Y2CuTe in Cmcm, orthorhombic, (100) facet, 8.1 Å film / r2SCAN / surface energy σ 0.98 J m-2
ScIn4N5 in Cm, (010) surface, 3.5 Å film / PBEsol / surface energy σ 1.28 J m-2
RbLiGeF6 in P312, (11-20) surface, 7.8 Å film / r2SCAN / surface energy σ 0.68 J m-2
MgScS2 in R-3m, rhombohedral, (11-20) facet, 7.2 Å film / mBEEF (remark: doubtful: it includes the strain energy of another functional's geometry) / surface energy σ 0.99 J m-2
Au8Zn2Sn in C2/m, monoclinic, (001) facet, 12.8 Å film / optB88-vdW (remark: doubtful: it includes the strain energy of another functional's geometry) / surface energy σ 1.04 J m-2
ordered Hg0.4Zn0.6Se0.8Te0.2 in Imm2, orthorhombic, (010) facet, 8.4 Å film / PBEsol / surface energy σ 0.28 J m-2
KNa4I5 in I4/mmm, (110) surface, 9.8 Å film / MS-PBEl (remark: doubtful: it includes the strain energy of another functional's geometry) / surface energy σ 0.04 J m-2
BaTiS4 in C2/c, monoclinic, (001) facet, 8.3 Å film / PET-MAD-S 1.6 (machine-learned potential) / surface energy σ 0.32 J m-2
Mg4ScSe5 in I4/mmm, tetragonal, (100) facet, 7.7 Å film / r2SCAN+SOC (remark: doubtful: it includes the strain energy of another functional's geometry) / surface energy σ 0.80 J m-2
Ag2CuAl4 in Imm2, (010) surface, 9.6 Å film / r2SCAN / surface energy σ 1.09 J m-2
ZrTi2In5 in I4/mmm, (100) surface, 6.4 Å film / HSEsol (remark: doubtful: it includes the strain energy of another functional's geometry) / surface energy σ 1.50 J m-2
Ag3In in Pmmn, (001) surface, 15.3 Å film / WC (remark: doubtful: it includes the strain energy of another functional's geometry) / surface energy σ 0.78 J m-2
In8Sn3 in C2/m, monoclinic, (110) facet, 8.7 Å film / HSE06 (remark: doubtful: it includes the strain energy of another functional's geometry) / surface energy σ 0.34 J m-2
CaPdAuGa2 in P4/nmm, (100) surface, 8.4 Å film / r2SCAN+rVV10 / surface energy σ 1.26 J m-2
Cs2PbF6 in P-3m1, trigonal, (11-20) facet, 9.6 Å film / HSEsol (remark: doubtful: it includes the strain energy of another functional's geometry) / surface energy σ 0.23 J m-2
Au8Al in C2/m, monoclinic, (100) facet, 8.8 Å film / EAM (force field) / surface energy σ 1.16 J m-2